First-principles data

Formula, Symmetry, System, Method, Remark, Result
platinum silicide, Pnma, "isolated 1.79 nm thick (001) slab, atomic layers: 24, termination: Si on Pt (both surfaces), as-cut outer layer spacing: 0.66 Å", PBEsol on rescaled r2SCAN geometries, -, density of states at the Fermi level 0.237 states/(eV atom)
scandium trialuminide, Pm3̄m, "Ru randomly substituted for Al, Al-site fraction 8%, overall site fraction 5.8/100", LDA on PBEsol geometries, -, density of states at the Fermi level 0.42 states/(eV atom)
osmium, P6₃/mmc, "isolated 0.65 nm thick (0001) slab, 3 atomic planes, ordered array of 7.7 N adatoms per nm² on the upper surface", PBEsol + non-self-consistent spin-orbit coupling on rescaled r2SCAN geometries, -, density of states at the Fermi level (per atom of the conductor) 0.923 states/(eV atom)
rhodium silicide, Pnma, "randomly distributed C interstitials, c = 6.0/100 per lattice site", LDA on PBEsol geometries, "the interstitials may not be on their most stable site; a cell changed shape, which a film might not allow", density of states at the Fermi level 0.30 states/(eV atom)
Ti₇₂W₁₈N₁₀ (amorphous), -, from a melt-quench simulation, r2SCAN on PBEsol geometries, a learned potential made the glass, density of states at the Fermi level 0.97 states/(eV atom)
aluminum, Fm3̄m, "Ar randomly substituted for Al, c = 5.8/100 per lattice site", DFT (PBEsol), "the lattice partly rebuilt itself on relaxing; a cell changed shape, which a film might not allow", density of states at the Fermi level 0.41 states/(eV atom)
W, Im-3m, "randomly placed Ir atoms on W sites, 12.0 per 100 lattice sites", r2SCAN on PBEsol geometries, -, density of states at the Fermi level 0.61 states/(eV atom)
ruthenium aluminide, Pm3̄m, "Sb randomly substituted for Al, Al-site fraction 12%, overall site fraction 6.1/100", DFT (PBEsol), -, density of states at the Fermi level 0.73 states/(eV atom)
rhenium, P6₃/mmc, "isolated 0.48 nm thick (101̄0) slab, slab of 4 atomic layers cleaved to leave Re 0.80 Å above the underlying plane on each face", DFT (r2SCAN), -, density of states at the Fermi level 0.775 states/(eV atom)
niobium, Im3̄m, "randomly distributed F interstitials, c = 6.0/100 per lattice site", DFT (PBEsol), -, density of states at the Fermi level 1.1 states/(eV atom)
HfN, Fm-3m, "free-standing 0.44 nm diameter [100] nanowire, 6 atoms per repeat, as Hf3N3", PBEsol on rescaled r2SCAN geometries, "run without spin, though it may be magnetic", density of states at the Fermi level 0.711 states/(eV atom)
PdSi, Pnma, "free-standing 1.84 nm thick (001) film, 24 atomic layers, both faces Si-terminated and cut 0.73 Å above the next Pd layer", DFT (r2SCAN), -, density of states at the Fermi level 0.312 states/(eV atom)
titanium disilicide, Fddd, "isolated 1.24 nm thick (010) slab, a < b < c setting, 18 layers of atoms, top and bottom cleaved 0.72 Å beyond the next Ti layer to expose Si, top covered with an ordered array of 4.9 F adatoms per nm²", PBEsol on rescaled r2SCAN geometries, -, density of states at the Fermi level (per atom of the conductor) 0.437 states/(eV atom)
PtAl, P213, "free-standing 0.73 nm thick (100) film, 6 atomic layers, both faces Al/Pt-terminated and cut 0.92 Å above the next Al/Pt layer, with 4.2 H atoms/nm² adsorbed in an ordered layer on the top face", PBEsol on rescaled r2SCAN geometries, -, density of states at the Fermi level (per atom of the conductor) 0.294 states/(eV atom)
copper dialuminide, I4/mcm, "isolated 3.11 nm thick (110) slab, ordered hydrogen adsorption at 4.9 atoms/nm² on the upper face of a slab of 29 atomic planes, each side ending in Al initially 1.35 Å from the Al plane beneath", PBEsol on rescaled r2SCAN geometries, -, density of states at the Fermi level (per atom of the conductor) 0.325 states/(eV atom)
tantalum, Im3̄m, "freestanding nanowire (growth direction [111], diameter 1.97 nm), 48-atom repeat unit", DFT (r2SCAN), its moments are unsure; another spin state competes, density of states at the Fermi level 1.03 states/(eV atom)